Calculated properties

## CuPdHf2 (space group P4/mmm, No. 123), (110) surface plane, t_film = 9.2 Å
HISS results
theoretical band gap Eg: 0.00 eV

## VEuO4, slab cut parallel to the (001) plane, thickness t ≈ 11 Å
HSEsol results
theoretical band gap Eg: 2.69 eV